First-principles data

| formula | symmetry | theory | result |
|---|---|---|---|
| InCuPd₂ | Pmmn | r²SCAN | interband ε2 (3 eV) 7.6; interband ε2 (5 eV) 6.1 |
| AuSr₂Ge₃ | Fmmm | r²SCAN | interband ε2 (0.5 eV) 24; interband ε2 (0.75 eV) 31; interband ε2 (1 eV) 20; interband ε2 (1.25 eV) 15; interband ε2 (1.5 eV) 12; interband ε2 (2 eV) 17 |
| Y4Rh7As6 | Im-3m | r²SCAN | interband ε2 (3 eV) 12; interband ε2 (5 eV) 11 |
| SnCuRhMn | F4̄3m | r²SCAN | interband ε2 (3 eV) 9.9; interband ε2 (5 eV) 8.1 |
| AuTeSe₄ | C2/m | r2SCAN+rVV10 | interband ε2 (0.5 eV) 11; interband ε2 (0.75 eV) 22; interband ε2 (1 eV) 27; interband ε2 (1.25 eV) 19; interband ε2 (1.5 eV) 16; interband ε2 (2 eV) 17 |
| PdCo₃Sc₄ | P4/mmm | r²SCAN | interband ε2 (3 eV) 14; interband ε2 (5 eV) 8.6 |
| Bi₈AuIr₃ | R3̄ | r2SCAN+rVV10 | interband ε2 (0.5 eV) 48; interband ε2 (0.75 eV) 27; interband ε2 (1 eV) 33; interband ε2 (1.25 eV) 40; interband ε2 (1.5 eV) 33; interband ε2 (2 eV) 32 |
| NiHf₂Ge | P2₁/m | r²SCAN | interband ε2 (3 eV) 11; interband ε2 (5 eV) 10 |